First-principles data

Ba2SrZn, (110)-oriented film, thickness: approx. 8 Å by PBEsol => lattice parameter a 5.697 Å, b-axis length 10.50 Å, average nearest-neighbor distance 3.507 Å, z_max − z_min of the atomic positions 6.163 Å
VSiC2 (P3m1), Ga-on-Si substitution (site 2 of 3), 1/12 substitution by r2SCAN => lattice parameter a 3.130 Å, lattice parameter c 15.53 Å, avg. dopant–NN distance (4 neighbors) 2.014 Å, relative variation of the volume per atom 0.726 %
Ag2SnSeTe2 (Cm), Cu-on-Ag substitution, 1/12 substitution by PBEsol => lattice parameter a 7.551 Å, b-axis length 13.31 Å, lattice parameter c 7.198 Å, avg. dopant–NN distance (4 neighbors) 2.523 Å, relative variation of the volume per atom -1.251 %
Nb3B4 (C2/m), Ti-on-Nb substitution (7-fold site), 1/15 substitution by r2SCAN => lattice parameter a 4.553 Å, b-axis length 14.07 Å, lattice parameter c 3.137 Å, avg. dopant–NN distance (7 neighbors) 2.392 Å, relative variation of the volume per atom -0.509 %
Ta4FeP (P4/mcc), Ni-on-Fe substitution, 1/4 substitution by r2SCAN => lattice parameter a 6.096 Å, lattice parameter c 5.019 Å, avg. dopant–NN distance (10 neighbors) 2.554 Å, relative variation of the volume per atom -0.297 %
α2-trititanium aluminide, Cu-on-Al substitution, 1/12 substitution by r2SCAN => lattice parameter a 5.734 Å, lattice parameter c 4.645 Å, avg. dopant–NN distance (12 neighbors) 2.836 Å, relative variation of the volume per atom -0.219 %
FeSi2 (P4/mmm), Be substituting for Fe, 1 in 8 by r2SCAN => lattice parameter a 2.670 Å, lattice parameter c 5.136 Å, avg. dopant–NN distance (8 neighbors) 2.363 Å, relative variation of the volume per atom -0.200 %
ordered Mg0.125Zn0.875S0.125Se0.875 (Cm) by r2SCAN => lattice parameter a 11.32 Å, b-axis length 8.008 Å, lattice parameter c 9.813 Å, lattice parameter β (conventional cell) 125.2 degrees
stannite Cu2ZnGeSe4 (I-42m), Hf substituting for Cu, 1 in 8 by r2SCAN => lattice parameter a 5.652 Å, lattice parameter c 11.43 Å, avg. dopant–NN distance (4 neighbors) 2.524 Å, relative variation of the volume per atom 4.703 %
ZnMoO4 (P2/c), Ti substituting for Zn, 1 in 4 by HSE06 => lattice parameter a 4.657 Å, b-axis length 5.737 Å, lattice parameter c 4.918 Å, avg. dopant–NN distance (6 neighbors) 1.996 Å, relative variation of the volume per atom -0.397 %
Al3PAsSb (P1) by r2SCAN => lattice parameter a 4.081 Å, b-axis length 7.085 Å, lattice parameter c 10.81 Å
ordered CdS0.6Se0.4 (Immm) by r2SCAN => lattice parameter a 3.921 Å, b-axis length 5.560 Å, lattice parameter c 19.64 Å, crystallographic density D_x 6.328 g/cm³, average nearest-neighbor distance 2.742 Å, average distance d_avg from Cd to the 6 nearest atoms 2.778 Å